DFT results

| formula | system | functional | remark | result |
|---|---|---|---|---|
| amorphous InGaZnO4 with a low mass density of 5.24 g cm⁻³ | metal atom (of those within 4 Å) whose 1s level changes most at an O vacancy (charge +2) | r2SCAN | such values missed their lab check; a learned potential made the glass; some sites aren't minima in HSE06; most sites include a lasting rearrangement of the glass | size of the quadrupole coupling C_Q of ⁶⁷Zn (mean over 20 sites where that is Zn) 40.3 MHz; size of the quadrupole coupling C_Q of ⁶⁷Zn (lowest of 20 sites where that is Zn) 13.3 MHz; size of the quadrupole coupling C_Q of ⁶⁷Zn (highest of 20 sites where that is Zn) 57.5 MHz; scatter (1σ) of the size of the quadrupole coupling C_Q of ⁶⁷Zn (over 20 sites where that is Zn) 14.2 MHz; size of the quadrupole coupling C_Q of ⁶⁷Zn (mean over the 11 sites where it's bonded to 3 O) 50.8 MHz; size of the quadrupole coupling C_Q of ⁶⁷Zn (mean over the 9 sites where it's bonded to 4 O) 27.4 MHz |
| amorphous oxide with a metal composition of In:Ga:Zn = 2:2:1 | metal atom (of those within 4 Å) whose 1s level changes most at interstitial H (charge +1) | HSE06 on r2SCAN geometries | such values missed their lab check; a learned potential made the glass; some sites include a lasting rearrangement of the glass | size of the quadrupole coupling C_Q of ⁶⁷Zn (mean over 10 sites where that is Zn) 23.7 MHz; size of the quadrupole coupling C_Q of ⁶⁷Zn (lowest of 10 sites where that is Zn) 13.1 MHz; size of the quadrupole coupling C_Q of ⁶⁷Zn (highest of 10 sites where that is Zn) 34.7 MHz; scatter (1σ) of the size of the quadrupole coupling C_Q of ⁶⁷Zn (over 10 sites where that is Zn) 6.1 MHz; size of the quadrupole coupling C_Q of ⁷¹Ga (mean over 11 sites where that is Ga) 22.4 MHz; size of the quadrupole coupling C_Q of ⁷¹Ga (lowest of 11 sites where that is Ga) 13.1 MHz |